We ran r2SCAN on an O atom (bonded to 3 In; 3.33 Å from the defect) at an O vacancy holding two H (charge 0; as two H on metals; the missing O was bonded to 4 In; nearest metals In at 2.2 Å, In at 2.2 Å, In at 2.3 Å, In at 2.4 Å and Ga at 3.7 Å) in In-Ga-O in the amorphous phase (In:Ga at. ratio 2:1) (remark: such values missed their lab check; a learned potential made the glass) and found that its ¹⁷O quadrupolar coupling constant C_Q is 4.20 MHz and its EFG asymmetry parameter η is 0.17. We ran PBEsol on r2SCAN geometries on the recoil ejection of Cu from the surface of initially clean Cu(111) with 9.1 H atoms added per nm² (θ = 0° kick along the outward normal to Cu, anchored by 9 Cu-Cu and 2 Cu-H bonds, 0.93 Å below the highest atom, 0.66 nm² cell, 0 K) (remark: the same calculation in r2SCAN missed its lab check on differences between elements' cohesive energies) and found that its rigid dissociation energy for loss of neutral Cu (no atoms relaxed) is 5.28 eV. We ran PBEsol ΔSCF on r2SCAN+rVV10 geometries on a surface O atom (bonded to 2 Ta, and to Hf of the adsorbate; 1.9 Å below the adsorbate-free surface's top heavy atom; one of 2 alike) beside the adsorbed product of the step O-Hf(C5H5)(NMe2)2* + H2O → O-Hf(C5H5)(NMe2)(OH)* + HNMe2 (earlier: HfCp(NMe2)3 binds at O-H and loses NMe2 as HNMe2) on Ta2O5 (amorphous, 4.7 surface OH per nm²) (surface coverage 0.79 nm⁻²) (remark: its lab check passed, but had no case like this; one small patch, and a learned potential made the glass; the surface is metastable, as it has a lower form; the product may have lower forms) and found that its binding energy E_b of the oxygen 1s level with respect to the vacuum level of the surface without adsorbates (calibrated to one measured line) is 535.46 eV and its oxygen 1s core-electron binding energy shift (ΔCEBE) from the same level in the substrate is 0.12 eV. We ran r2SCAN ΔSCF on r2SCAN+rVV10 geometries on an N atom (in C4H10N; bonded to H and C, and to Ti of the surface) of the adsorbed product of the step SiH2(NHtBu)2 → SiH2(NHtBu)* + NHtBu* on pristine TiN(100) (surface coverage 0.86 nm⁻²) (remark: not checked against measurements; the program warned about the relaxation's electronic state; the product may have lower forms) and found that its initial-state part of the N 1s shift (relative to N bonded to H, C and Si in gaseous SiH2(NHtBu)2, after adding the adsorbate-free surface's work function) is -0.59 eV.